Calculated properties

methylated amorphous SiO2 (a model of SiOCH), with 2.8 Si-CH3 and 1.4 OH per nm², carrying the product of O-H* + Mo(NMe2)4 → O-Mo(NMe2)3* + HNMe2, reaction Mo(NMe2)3* + H2 → MoH(NMe2)2* + HNMe2, 10 Pa gas pressure, 1.45 nm² cell by transition-state theory on optB88-vdW//r²SCAN+rVV10 (remark: not checked against measurements; a structure isn't fully relaxed; one patch of a glass that a learned potential made; the reference surface isn't in its lowest form; the reference surface relaxed to a lower form; the slab may have a lower form) => log10 of the reverse rate constant in s⁻¹ (250 °C) 3.8, Arrhenius activation energy of desorption of the gaseous product (250 °C) 0.77 eV, log10 of the rate constant of desorption of the gaseous product in s⁻¹ (250 °C) 10.0
a-Al₂O₃ (7.2 OH/nm²), reaction O-H* + MoCl5 → O-MoCl4* + HCl at a full inhibitor layer of FC6H4NH2 (bound by FC6H4NH2 + OH* → C6H5NF* + H2O; 3.6 per nm²), less one molecule per cell,, 10 Pa gas pressure, 1.11 nm² cell by transition-state theory on HSE06-D3(BJ)//r²SCAN+rVV10 (remark: not checked against measurements; one patch of a glass that a learned potential made; other bonds change too; the slab has a lower form; with estimated vibrations) => log10 of the reverse rate constant in s⁻¹ (400 °C) 11.4
clean W(110), reaction C2F3O* + H2 → C2HF3O + H* at a full inhibitor layer of CF3COOH (bound by CF3COOH → C2OF3* + O* + ½ H2; 3.4 per nm²), 10 Pa gas pressure, 1.48 nm² cell by transition-state theory on r²SCAN+rVV10 (remark: this method missed its lab check on layers' densities and losses) => log10 of the reverse rate constant in s⁻¹ (250 °C) 10.6, Arrhenius activation energy of desorption of the gaseous product (250 °C) 2.26 eV, log10 of the prefactor of desorption of the gaseous product in s⁻¹ (250 °C) 18.9, log10 of the rate constant of desorption of the gaseous product in s⁻¹ (250 °C) -2.9, log10 of the reaction probability per collision (250 °C) -15.0
monoclinic HfO₂(001) after amination to coverages of 3.8 nm⁻² bridging NH₂ and 3.8 nm⁻² bridging OH, reaction N-H* + Hf(NMe2)4 → N-Hf(NMe2)3* + HNMe2 (Hf(NMe2)4 = tetrakis(dimethylamido)hafnium), 1.06 nm² surface unit cell by r²SCAN+rVV10 (remark: this method missed its lab check on barriers; the slab has a lower form) => transition-state energy (relative to the separated reactants) -0.94 eV
Cu(100) surface with a c(2×2) half layer of Cl in fourfold hollows, reaction RuO4 → RuO3(Cl)* + O* (insertion of its Ru=O into the surface's bond to Cl, with what it took from the surface in brackets, in which further bonds part too), 1.01 nm² surface unit cell by r²SCAN+rVV10 (remark: other bonds change too) => length of the new Ru-Cl bond in the product 2.22 Å, length of the new O-Cu bond in the product 1.98 Å
bare TiN(100) surface, reaction [CH3O]* + Mo(CO)6 → [CH3O]Mo(CO)5* + CO at a full inhibitor layer of trimethoxy(propyl)silane (bound by Si(nPr)(OMe)3 → SiC5H13O2* + CH3O*; 1.7 per nm²), less one molecule per cell,, 10 Pa gas pressure, 1.78 nm² cell by transition-state theory on optB88-vdW//r²SCAN+rVV10 (remark: not checked against measurements; an upper limit; other bonds change too; with estimated vibrations) => Arrhenius activation energy of desorption of the gaseous product (250 °C) 1.10 eV, log10 of the rate constant of desorption of the gaseous product in s⁻¹ (250 °C) 6.7
hydroxylated hexagonal La₂O₃(0001) (10.0 OH/nm²), MoCl5 adsorbed on a full inhibitor layer of aniline (bound by aniline + OH* → C6H6N* + H2O; 3.3 per nm²), less one molecule per cell,, 1.20 nm² surface unit cell by transition-state theory on optB88-vdW//r²SCAN+rVV10 (remark: not checked against measurements; the adsorbed precursor is ionized, so this holds only at about one per cell; the slab has a lower form; the surface has many forms, and lower ones may exist; with estimated vibrations) => Arrhenius activation energy of molecular desorption (400 °C) 1.29 eV, log10 of the rate constant of molecular desorption in s⁻¹ (250 °C) 4.1, log10 of the rate constant of molecular desorption in s⁻¹ (400 °C) 6.9, log10 of the rate constant of molecular desorption in s⁻¹ (550 °C) 8.6
bare Ru(0001) versus hydroxylated hexagonal La2O3(0001), with 10.0 OH per nm², initial uptake of tricarbonyl(trimethylenemethane)ruthenium with no inhibitor, precursor partial pressure 10 Pa by transition-state theory on r²SCAN+rVV10 (no better than guessing on published processes) (remark: this method missed its lab check on sticking probabilities; first steps on ideal surfaces, not a film's selectivity; the slab has a lower form; this approach missed its lab check on selectivity; uptake on Ru(0001) may be too high) => log10 of the uptake rate on Ru(0001) over that on La2O3 (150 °C) 4.8
amorphous MoO3 with 4.1 OH per nm² (a model of molybdenum's native oxide), reaction C2H3O2* + H2O → AcOH + OH* at a full inhibitor layer of acetic acid (bound by AcOH + OH* → C2H3O2* + H2O; 4.1 per nm²), 1.46 nm² cell, gas at 10 Pa by transition-state theory on rev-vdW-DF2//r²SCAN+rVV10 (remark: r2SCAN+rVV10 missed its lab check on layers' densities and losses; an upper limit; from a constrained structure, not a true saddle; one patch of a glass that a learned potential made; the loss may only thin the layer; with estimated vibrations) => log10 of the net rate per site in s⁻¹, ignoring competing reactions (150 °C) 0.7, log10 of the net rate per site in s⁻¹, ignoring competing reactions (250 °C) 1.2, log10 of the net rate per site in s⁻¹, ignoring competing reactions (350 °C) 1.5, log10 of the net rate per site in s⁻¹, ignoring competing reactions (450 °C) 1.8
clean Ru(101̄0), reaction Hf(NMe2)4 → C8H23HfN4* + H* (by C-H scission; Hf(NMe2)4 = tetrakis(dimethylamido)hafnium) at a full inhibitor layer of aniline (bound by aniline → C6H6N* + ½ H2; 3.3 per nm²), less one molecule per cell,, 10 Pa gas pressure, 0.92 nm² cell by transition-state theory on optB88-vdW//r²SCAN+rVV10 (remark: not checked against measurements; its electronic state is in doubt; r2SCAN+rVV10's magnetism here may be an artefact; with estimated vibrations) => log10 of the reverse rate constant in s⁻¹ (250 °C) 6.6, log10 of the reaction probability per collision (250 °C) -5.1
amorphous Si₃N₄ with surface densities of 4.3 NH₂ and 4.3 NH per nm², reaction [C9H21NO3Si]H* + Ru(EtCp)2 → [C9H21NO3Si]Ru(EtCp)* + EtCpH (Ru(EtCp)2 = bis(ethylcyclopentadienyl)ruthenium) at a full inhibitor layer of (3-aminopropyl)triethoxysilane (bound by APTES → SiC9H22NO3* + H*; 1.7 per nm²), 10 Pa gas pressure, 1.16 nm² cell by transition-state theory on HSE06-D3(BJ)//r²SCAN+rVV10 (remark: not checked against measurements; a spectator ligand has slipped on or left its metal; an unconfirmed saddle; its edge-sharing tetrahedra may be unusually reactive; one patch of a glass that a learned potential made; the reference layer relaxed to a lower form; the separated products may be too high; the slab has a lower form; with estimated vibrations) => log10 of the net rate per site in s⁻¹, ignoring competing reactions (150 °C) -37.1, log10 of the net rate per site in s⁻¹, ignoring competing reactions (250 °C) -30.3, log10 of the net rate per site in s⁻¹, ignoring competing reactions (350 °C) -25.7
bare Mo(110), MoCl5 adsorbed on a full inhibitor layer of butyltrihydroxysilane (bound by Si(nBu)(OH)3 → SiC4H11O3* + ½ H2; 5.2 per nm²), 1.54 nm² cell by transition-state theory on r²SCAN+rVV10 (remark: not checked against measurements; each molecule is taken to wait as the bound ion; the adsorbed precursor is ionized, so this holds only at about one per cell; the reference layer relaxed to a lower form; with estimated vibrations) => Arrhenius activation energy of molecular desorption (400 °C) 1.58 eV, log10 of the prefactor of molecular desorption in s⁻¹ (400 °C) 16.8, log10 of the rate constant of molecular desorption in s⁻¹ (250 °C) 1.6, log10 of the rate constant of molecular desorption in s⁻¹ (400 °C) 5.0, log10 of the rate constant of molecular desorption in s⁻¹ (550 °C) 7.1
bare cubic TaN(100), distorted, reaction hexyne → C6H10* (in which its C bonds to the surface's N; hexyne = 3-hexyne), 1.54 nm² cell, gas at 10 Pa by transition-state theory on rev-vdW-DF2//r²SCAN+rVV10 (remark: this method missed its lab check on sticking probabilities; a structure isn't fully relaxed; its electronic state is in doubt; the ideal slab's distortion is peculiar to this cell; the product can fall back, so it assumes a further step that takes 1 s; with estimated vibrations) => log10 of the net rate per site in s⁻¹, ignoring competing reactions (150 °C) -4.1, log10 of the net rate per site in s⁻¹, ignoring competing reactions (250 °C) -3.5, log10 of the net rate per site in s⁻¹, ignoring competing reactions (350 °C) -3.2, log10 of the net rate per site in s⁻¹, ignoring competing reactions (450 °C) -3.1
bare W-terminated (0001) surface of WC, reaction MoF6 → MoF4* + F* + F* (in which further bonds part too), 10 Pa gas pressure, 0.88 nm² cell by transition-state theory on r²SCAN+rVV10 (remark: this method missed its lab check on sticking probabilities; a higher saddle may lie on the way; an upper limit; no saddle was found; other bonds change too) => log10 of the net rate per site in s⁻¹, ignoring competing reactions (150 °C) 4.2, log10 of the net rate per site in s⁻¹, ignoring competing reactions (250 °C) 4.2, log10 of the net rate per site in s⁻¹, ignoring competing reactions (350 °C) 4.2, log10 of the net rate per site in s⁻¹, ignoring competing reactions (450 °C) 4.1
AlN(0001), with NH2 on three in four of the top Al atoms and NH3 on the rest, carrying the product of Mo(MeCp)(CO)2(NO) → Mo(MeCp)(CO)(NO)* + CO, H2 adsorbed, 10 Pa gas pressure, 1.00 nm² cell by transition-state theory on rev-vdW-DF2//r²SCAN+rVV10 (remark: not checked against measurements; the polar slab has an unscreened field) => log10 of the equilibrium fractional coverage by the intact molecule, ignoring reactions (250 °C) -7.1